DFT results

Task: estimate the GGA-PBEsol result for vacancy-ordered double perovskite Cs2PtBr6 [Fm-3m].
Answer: V/N 33.2 Å³/atom

Task: estimate the GGA-PBE result for LaY3Al8 [P-4m2].
Answer: a-axis lattice constant 5.616 Å and unit-cell parameter c 7.954 Å

Task: estimate the SevenNet-0+D3(BJ) (machine-learned potential) result for Sc2AlGaO6 [#146].
Answer: Hill-averaged shear modulus GH 82.37 GPa, Young's modulus E in the Hill approximation 215.3 GPa, elastic tensor component C11 333.2 GPa, elastic tensor component C12 166.3 GPa, elastic tensor component C13 115.7 GPa and elastic tensor component C33 248.2 GPa

Q: What does GGA-PBE give for In4Ga4P2Sb5As [#42]?
A: The enthalpy of formation is -0.15 eV/atom.

Q: What does HSE06@PBE give for the (110) surface of AlN [F-43m] (6.2 Å film)?
A: The E_vac − E_VBM is 6.69 eV.
In experiments on AlN (P63mc), the ionisation energy is 9.5 eV (air-exposed epitaxial film, unchanged after sputter and anneal, synchrotron ARUPS).

Q: What does PBEsol+D3(BJ) give for dhcp aluminium?
A: The electronic density of states near the Fermi level (within about 0.2 eV) is 0.392 states/eV per atom and the average electron speed at the Fermi level is 12.79 10⁵ m/s.

Q: What does GGA-PBEsol give for the (11-20) surface of WAlN2 [#156] (film thickness 8.9 Å)?
A: The work function φ is 3.70 eV.

Task: estimate the PET-OMat-S+D3(BJ) (machine-learned potential) result for the (100) surface of InGaP2 [#31] (film thickness 4.0 Å).
Answer: surface energy 0.74 J m-2

Q: What does GGA-PBE give for the (110) surface of chalcopyrite copper indium ditelluride (film thickness 6.7 Å)?
A: The surface energy is 0.27 J m-2.

Task: estimate the r²SCAN result for a (11-20) surface slab of YB2 (yttrium diboride) (around 10 Å in thickness).
Answer: calculated band-gap energy 0.00 eV

Task: estimate the GGA-PBEsol result for the (001) surface of RhGe [Pnma] (16.1 Å film).
Answer: work function φ 4.63 eV

Q: What does MACE-MPA-0 (machine-learned potential) give for MgSn5O6 [#8] (remark: doubtful: it includes the strain energy of another functional's geometry)?
A: The enthalpy of formation is -1.56 eV/atom.

Q: What does PET-OMat-S (machine-learned potential) give for GeSiC [P3m1]?
A: The V/N is 14.1 Å³/atom.

Q: What does r²SCAN+rVV10 give for the (010) surface of La2ScInO6 [#14] (film thickness 5.9 Å)?
A: The calculated band-gap energy is 3.19 eV.

Q: What does r²SCAN+D3(BJ) give for a 2D sheet of In6TeSe2S3 [#8] (1L) (remark: doubtful)?
A: The electron affinity χ is 4.44 eV.

Task: estimate the GGA-PBE result for CaMgF4 [#59].
Answer: V/N 12.2 Å³/atom

Q: What does GGA-PBEsol give for a (110) film of InP (about 8 Å thick, with N for the outermost P)?
A: The electron affinity χ is 4.66 eV.

Task: estimate the GGA-PBE result for Pb substituting for Bi (8-fold site) in NaScBi2Sb2 [Amm2] (25% Pb).
Answer: a-axis lattice constant 4.393 Å, lattice parameter b 4.497 Å, unit-cell parameter c 17.19 Å, ⟨dNN⟩ (dopant site, 8-fold coordination) 3.324 Å and relative change in volume per atom 0.241 %

Task: estimate the r²SCAN result for substitutional lead on the bismuth site in Rh2Bi [#225] (site fraction 1/8).
Answer: substitutional energy 0.46 eV

Task: estimate the GGA-PBE result for In2Al5PAs6 [Cm].
Answer: a-axis lattice constant 13.63 Å, lattice parameter b 4.115 Å, unit-cell parameter c 12.38 Å, density 4.063 g/cm³, mean nearest-neighbour (NN) spacing 2.483 Å and ∠(a, c) of the conventional cell 95.76 deg

Task: estimate the GGA-PBE result for the (100) surface of rutile-type tungsten(IV) oxide (film thickness 15.0 Å).
Answer: surface energy 1.43 J m-2

Task: estimate the GGA-PBEsol result for substitutional tantalum on the lutetium site in LuGa3 [#221] (25% Ta doping).
Answer: a-axis lattice constant 4.094 Å, ⟨dNN⟩ (dopant site, 12-fold coordination) 2.868 Å and relative change in volume per atom -3.564 %

Task: estimate the GGA-PBE result for CdZnSeS [#24].
Answer: enthalpy of formation -0.67 eV/atom

Q: What does r²SCAN give for a neutral O interstitial in monoclinic NaOH [P21/m] (24-atom cell, from the pure elements) (remark: doubtful: it includes the strain energy of another functional's geometry)?
A: The E_form is 1.89 eV.